Calculations on interstitial C at the (103)[010] symmetric tilt grain boundary in C11b WSi2 (one solute atom per 1.00 nm²) with DFT-r2SCAN (remark: not checked against measurements) yield a segregation energy for the energetically preferred site, interstitial solute in bulk WSi2 as reference (negative = stable segregation) of -2.84 eV.